| formula | case | method | remark | result |
|---|---|---|---|---|
| non-crystalline In–Ga–Zn oxide with [In]:[Ga]:[Zn] = 5:1:6 | random atom, no defects introduced | HSE06 ΔSCF on r2SCAN geometries | not checked against measurements; a learned potential made the glass | mean In 3d binding energy of 14 sites minus that of all In atoms in the defect-free film -0.06 eV; lowest In 3d core-level shift among 14 sites, relative to the mean In 3d binding energy of the defect-free film -0.38 eV; maximum ΔE<sub>B</sub>(In 3d) over 14 sites, referenced to the mean for In in the defect-free film 0.18 eV; 1-sigma scatter of the indium 3d core-electron binding energy shift (ΔCEBE) across 14 sites 0.17 eV; avg. ΔBE(In 3d) (6 sites bonded to 5 O, vs. mean In BE of the defect-free film) -0.04 eV; avg. ΔBE(In 3d) (8 sites bonded to 6 O, vs. mean In BE of the defect-free film) -0.08 eV |
| non-crystalline In–Ga–Zn oxide with [In]:[Ga]:[Zn] = 4:1:1 | In atom (with a share of the trapped electrons; neighbours O at 2.18, 2.21, 2.21, 2.25 and 2.36 Å; nearest metal In at 2.89 Å; 3.93 Å from the defect) at interstitial H (charge -1; as a hydroxyl; nearest metals In at 2.6 Å, In at 2.7 Å, In at 2.8 Å, Zn at 3.2 Å and In at 3.2 Å) | r2SCAN ΔSCF | not checked against measurements; a learned potential made the glass; it may ionize in a larger cell; metals trap two of the electrons, and in HSE06 such forms are almost never as stable as charge +1; without the cell's charged background, about 0.2 eV higher per unit of positive charge | In 3d BE shift vs. mean In BE of the defect-free film -0.13 eV |
| non-crystalline In–Ga–Zn oxide with [In]:[Ga]:[Zn] = 3:2:1 | In atom (with a share of the trapped electrons; neighbours O at 2.15, 2.17, 2.29 and 2.44 Å; nearest metal Zn at 2.75 Å; 3.81 Å from the defect) at interstitial H (charge -1; as a hydroxyl; nearest metals Zn at 2.4 Å, Ga at 2.4 Å, Ga at 2.5 Å, Ga at 2.7 Å and In at 2.9 Å) | r2SCAN ΔSCF | not checked against measurements; a learned potential made the glass; metals trap two of the electrons, and in HSE06 such forms are almost never as stable as charge +1; includes a lasting rearrangement of the glass; without the cell's charged background, about 0.2 eV higher per unit of positive charge | In 3d BE shift vs. mean In BE of the defect-free film -0.01 eV |